DFT results

We ran DD-RSH-CAM on a titanium substitutional on cadmium in cadmoselite (CdSe) (25% Ti substitution) and found that its cell spin magnetic moment is 2 μ_B and its largest single-site spin moment (m_max) is 1.670 μ_B.
When CaLa2Pd (#62) is calculated with r²SCAN, the unit-cell edge length a is 7.489 Å, the cell parameter along the b axis is 10.46 Å, the c is 6.570 Å, the mass per unit volume is 5.475 g/cm^3, the average nearest-neighbour interatomic distance is 2.972 Å and the shortest interatomic distance d_min is 2.944 Å.
When MgNi2P2 (I4/mmm) is calculated with r²SCAN, the ΔE_f is -0.6 eV per atom.
We ran PBEsol on the (11-20) surface of Pt3Ni5 (R3m) (4.0 Å film) and found that its surface formation energy is 2.4 J/m2.
We ran PET-OMat-S (machine-learned potential) on a neutral Ru vacancy in RuCo2CuAl4 (P4/mmm) (32-atom cell, from the pure elements) and found that its formation energy is 1.9 eV.
When Mo substituting for Ta in Ta3Al2C (P4132) (1 in 12) is calculated with HSE06 (remark: doubtful), the ΔE_sub is 0.8 eV.
When TaNb2W13 (#38) is calculated with r²SCAN, the mass per unit volume is 17.57 g/cm^3, the average nearest-neighbour interatomic distance is 2.751 Å, the unit-cell edge length a is 6.381 Å, the cell parameter along the b axis is 9.034 Å, the c is 9.037 Å and the mean interatomic distance between tantalum and its 8 nearest neighbouring atoms is 2.779 Å.
We ran DD-RSH-CAM on a zirconium substitutional on tantalum in Ta2O5 (#59) (25% Zr substitution) and found that its calculated width of the largest electronic gap close to E_F is 2.057 eV, its calculated energy of the lowest unoccupied state relative to the highest occupied state is 0.000 eV, its cell spin magnetic moment is 1 μ_B and its largest single-site spin moment (m_max) is 0.371 μ_B. Experiment gives undoped Ta2O5 (phase not stated) a band gap of 4.0 eV.
We ran PET-OMat-S (machine-learned potential) on MnCr3Co4Ge4 (#12) and found that its average volume per atom is 12 Å³/atom.
We ran r2SCAN+SOC on neutral antisite platinum on the gold sublattice in Sr2Pt3AuSi4 (#115) (cell size N_atoms = 40) and found that its density of states within about 0.4 eV of the Fermi energy is 0.405 states/eV per atom.
When an iron substitutional on nickel in VNiP (#189) (site fraction 1/9) is calculated with OFR2 (remark: doubtful: the average over energy may be far from the value at the Fermi level itself, and can even change the other way), the density of states within about 0.4 eV of the Fermi energy is 0.918 states/eV per atom.
When RhPd2In6(0001) surface (#164) (film thickness 10.8 Å) is calculated with HSE06 (remark: doubtful: it includes the strain energy of another functional's geometry), the surface formation energy is 0.8 J/m2.
We ran PBEsol on an aluminum substitutional on indium in Ba2InSbSe5 (#4) (25% Al substitution) and found that its unit-cell edge length a is 4.255 Å, its cell parameter along the b axis is 12.98 Å, its c is 9.675 Å, its average bond length at the dopant site (4 nearest neighbors) is 2.435 Å and its lattice volume change on a per-atom basis is -0.627 %.
We ran r²SCAN on the (010) surface of SrSn5 (Immm) (13.9 Å film) and found that its surface formation energy is 0.6 J/m2.
We ran LDA on Ti5C2N3 (#71) and found that its density of states within about 0.4 eV of the Fermi energy is 0.344 states/eV per atom.
When Rb2PbSn2Se4 (#12) is calculated with r²SCAN (remark: doubtful), the electron band mass is 0.31 m₀.